Calculated properties

- O atom on hexafluoroacetylacetonate-precovered Rh(111), 1.3 hfac per nm², 1.57 nm² cell, hfac: hexafluoroacetylacetonate: r²SCAN+rVV10//rev-vdW-DF2 (remark: the same calculation in rev-vdW-DF2 missed its lab check on clean surfaces; the slab's lower magnetic state isn't used; the clean surface's cell may differ in width) change in adsorption energy from the clean surface (positive if weaker) 0.06 eV
- non-crystalline In-Zn oxide of metal composition In:Zn = 1:5, O atom (of those within 4 Å) whose 1s level changes most at an O vacancy (charge +2): HSE06 ΔSCF on r²SCAN geometries (remark: not checked against measurements; a learned potential made the glass; some sites aren't minima in HSE06; some sites include a lasting rearrangement of the glass) scatter (1σ) of the core-level O 1s binding-energy shift (over 25 sites) 0.42 eV
- gaseous SbCl3(NH3), name: amminetrichloroantimony: binary-encounter-Bethe (BEB) theory on G0W0 levels//ωB97X-D3(BJ) (remark: this method missed its lab check) peak total electron-impact ionization cross section 18.6 Å²
- hydroxylated wurtzite ZnO(101̄0) bearing terminal OH, bridging OH and H₂O at 3.0, 3.0 and 3.0 per nm² respectively, surface Zn atom (bonded to 4 O, and to O of the adsorbate; 1.3 Å below the adsorbate-free surface's top heavy atom) beside reacted hexafluoroacetylacetone (enol) (split into C5HF6O2 (on Zn) and H (on O)), areal coverage of 0.75 per square nanometer: PBEsol ΔSCF on r²SCAN+rVV10 geometries (remark: its lab check passed, but had no case like this; other products may be lower) core-level Zn 2p3/2 binding-energy shift (relative to the substrate's own line) 0.27 eV
- reaction Ru(dmpd)2* → Ru(dmpd)* + dmpd* on Ru(10-15) precovered with 5.9 CO per nm², 1.69 nm² cell, dmpd: 2,4-dimethylpentadienyl: r²SCAN+rVV10//rev-vdW-DF2 (remark: the same calculation in rev-vdW-DF2 missed its lab check on clean surfaces' barriers; a lower path may have been missed; any barrier to entering the layer is left out; DFT didn't follow the whole path) energy of the transition state relative to the gas-phase reactant -4.08 eV
- monoclinic O₂Zr (P2₁/c), (Cl(O) + Ge(Zr)) complex, charge 0, spin 1/2, on the O site with 3 Zr at a mean 2.09 Å, about C1 symmetry, nucleus: O with 1 Ge at 1.99 Å and 2 Zr at 2.09 Å, 1.99 Å from the atom with the most spin: r²SCAN on HSE06 geometries (remark: this charge is never the stable one) quadrupole coupling eQVzz/h of ¹⁷O -2.74 MHz, net spin on the atom (in its Voronoi cell) 0.051 electrons
- perovskite SrTiO3 with 2 Ba for Sr and 2 Hf for Ti in 8 formula units, one quasi-random cell, stress-free, space group Cc: r²SCAN+rVV10 (remark: not checked against measurements) mean bond length of Ba 2.828 Å, shortest bond of Ba 2.699 Å, effective coordination number of Ba 11.3, largest displacement of Ba from its ideal site 0.11 Å, mean bond length of Sr 2.743 Å, shortest bond of Sr 2.543 Å
- polar orthorhombic Hf₀.₅Zr₀.₅O₂ (space group 29) with cation-site Mg at 6.25% and compensating O vacancies on 3.12% of the O sublattice, (001)-oriented film at +2% biaxial strain, single Hf₁₅Zr₁₅Mg₂O₆₂ special quasirandom structure, lowest unconstrained polarization-switching path found for 32 formula units: r²SCAN+rVV10 volume per cation site (at the transition state) 34.51 Å³, calculated band gap (at the transition state) 4.58 eV
- the product complex of the gas-phase ligand exchange Al(C2H5)3 + SiCl(CH3)3 → Al(C2H5)2Cl + Si(CH2CH3)(CH3)3, singlet: ωB97X-D3(BJ) Si-C distance (bond that the reaction forms) 1.89 Å, Si-C Mayer bond order (bond that the reaction forms) 0.99
- H-terminated Si(001)-(2×1), reaction GeH3SiH3(g) + H* → GeH3* + SiH4(g) (exchange with a surface group; the molecule's Ge atom gives one of its own H atoms to the leaving group, and takes the surface's) at a surface Ge atom next to Si, 2.36 nm² supercell: r²SCAN+rVV10 length of the new Ge-Ge bond in the product 2.42 Å, length of the new Ge-H bond in the product 1.53 Å
- amorphous phase of InGaZnO₄ (3 K/ps quench), O atom (bonded to 1 In, 1 Ga and 2 Zn at 1.87 to 2.24 Å), sample 6, generated by quenching, no defect introduced: HSE06 on r²SCAN geometries (remark: such values missed their lab check; a learned potential made the glass) quadrupole coupling C_Q of ¹⁷O -2.89 MHz
- an O vacancy near the interface of amorphous ZrO2 on amorphous SiO2, 1.4 Å into the amorphous SiO2 from interface 2, at a site bonded to 2 Si + 1 Zr: hybrid DFT (HSE06) (remark: one site in one model; one charge is only metastable; not converged with the cell's size; this method missed its lab check; includes rebonding) vertical level above valence band of amorphous ZrO2 (charge -1 to 0) 4.05 eV, relaxation energy after the vertical transition (charge -1 to 0) 1.12 eV, mass-weighted displacement ΔQ between the charge states (0/-1) 6.7 amu^½ Å
- the aqueous cleavage of the Si-As bond of SiH2(OH)-AsH2 (a cluster model of arsenic-doped silicon) by NH2O⁻, 3 further explicit waters, etchant at 1 mol/L, associative path: LC-ωPBE-D3(BJ)/SMD//B3LYP-D4 (remark: this method missed its lab check; in ωB97M-V/SMD it lies below a neighboring minimum, so is no barrier from that side) Gibbs energy of the second transition state relative to the separated reactants (Si-As breaks, 25 °C) -2.5 kJ/mol
- 3C-SiC (F-43m) with Se on 3.12% of the C sites (1.5×10²¹ cm⁻³), periodic array of neutral dopants, at the undoped r2SCAN lattice, no spin-orbit coupling: LAK on r²SCAN geometries (remark: not checked against measurements) dopant scattering potential for electrons (rms matrix element times cell volume, between states 1.44 Å⁻¹ apart and 0.00 eV from the band edge) 180 eV Å³
- ZrO₂ in the tetragonal P42/nmc structure with Y replacing 6.25% of the cations and H replacing 3.12% of the anions, fully relaxed Zr₃₀Y₂O₆₂H₂ supercell, one special quasi-random structure: DFT (LDA) (remark: the same calculation in r2SCAN+rVV10 missed its lab check) mean static permittivity (at fixed strain) 36.9, lowest principal static permittivity (at fixed strain) 21.7, middle principal static permittivity (at fixed strain) 43.1, highest principal static permittivity (at fixed strain) 45.8
- interstitial H near the interface of amorphous HfO2 on amorphous Al2O3, 5.8 Å into the amorphous HfO2 from interface 1, bonded to 1 O at charge +1, bonded to 3 Hf at charge -1: hybrid DFT (HSE06) (remark: one site in one model; the H stays a proton, with its electrons on the stack's own atoms; this method missed its lab check) isotropic Hf-177 hyperfine coupling of the atom with the most spin (charge state 0) 198.2 MHz
- α-quartz SiO₂(0001) surface at a geminal hydroxyl coverage of 9.7 nm⁻², F atom (bonded to Si; one of 2 alike) of intact adsorbed SiF2, areal coverage of 0.70 per square nanometer: r²SCAN on r²SCAN+rVV10 geometries Bader charge of F (ground state) -0.87 e, Bader charge of F (with the core hole, counting its charge) -0.05 e, adsorbate's gain of Bader electrons with the core hole (which overstates the charge transfer) 0.09, range of the initial-state F 1s shifts over the like atoms (highest less lowest) 0.30 eV
- 4-layer GaSe stack with AbbA BccB AbbA BaaB stacking, stacking notation starts at the bottom, capitals mark anions: optB86b-vdW (remark: not checked against measurements) mean electrostatic potential at layer 2's atoms minus layer 1's (from the bottom) -13.3 mV, mean electrostatic potential at layer 3's atoms minus layer 2's (from the bottom) 25.5 mV, mean electrostatic potential at layer 4's atoms minus layer 3's (from the bottom) -12.2 mV
- a-Si₄O₅N₂, reaction Si-N + HBr → Si-Br + H-N of one molecule with one Si-N bond, for a single 1.75 Å bond selected for its low transition-state energy, attacked Si coordinated by 2 O and 2 N, leaving N by 3 Si at 115° and 129° to that bond: PBE0-D3(BJ) on r²SCAN+rVV10 geometries (remark: the same calculation in r2SCAN+rVV10 missed its lab check on reaction energies; a learned potential made the glass; the attacked bond doesn't fully break) reaction energy (from the free gas and the empty glass, negative if favourable) -0.30 eV
- cubic InSb (F4̄3m), (111)[11̄0] shear loading, all other σij = 0: DFT (r2SCAN) strain normal to the plane (at 21% shear strain) 0.1 %, strain normal to the plane (at 24.5% shear strain) -0.1 %, strain normal to the plane (at 28% shear strain) -0.4 %, strain normal to the plane (at 31.5% shear strain) -0.8 %, strain normal to the plane (at 35% shear strain) -1.5 %
- GaN(101̄0) with 1 ML OH atop surface Ga and 1 ML H atop surface N (one per site), band of the antisymmetric Ga-N stretch of NH bonded to three Ga (mixed with the Ga-O stretch of OH bonded to Ga; 11 modes per cell), cell area 1.0 nm²: rev-vdW-DF2 mean length of the stretching bonds 1.951 Å
- reaction MoO₂I₂* + Si* → MoO₂I* + SiI* on the Mo(111) surface: harmonic transition-state theory on r²SCAN+rVV10//rev-vdW-DF2 (remark: the same calculation in rev-vdW-DF2 missed its lab check on barriers; a bond is so stretched that an adsorbate may be little more than its pieces; no saddle, and the path may rise further; a reactant or product has no intact minimum) log10 of the forward rate constant in s⁻¹ (200 °C, per site at unit coverages) -3.3, log10 of the forward rate constant in s⁻¹ (300 °C, per site at unit coverages) -0.6, log10 of the forward rate constant in s⁻¹ (400 °C, per site at unit coverages) 1.3
- clean Si(001)-2×1, band of the antisymmetric Si-C stretch of C bonded to four Si (the higher in wavenumber of 2 such; one mode per cell) at the reacting site after the step Si2H6(g) → Si2H5* + H* (at the two atoms of one dimer (bare Si and bare C)), 2.4 nm² cell: r²SCAN+rVV10 (remark: not checked against measurements; the product may have lower forms; less sure, as it couples to atoms that were held) infrared intensity (per cell, field normal to the surface) 0.0 km/mol
- In-doped Zn₂SnO₄ (P₄₁₂₂), 12.5% In_Zn, 3.1×10²¹ cm⁻³, periodically repeated neutral dopants, site with 4 O neighbors and point symmetry 2, r2SCAN lattice constants of the pristine host, no SOC: LAK on r²SCAN geometries (remark: not checked against measurements; another form is close in energy, and other methods may prefer it) shift on doping of the lowest level into which the valence band edge splits -0.232 eV, spectral weight of the lowest level into which the valence band edge splits 36 %, shift on doping of the second-lowest level into which the valence band edge splits -0.002 eV, spectral weight of the second-lowest level into which the valence band edge splits 57 %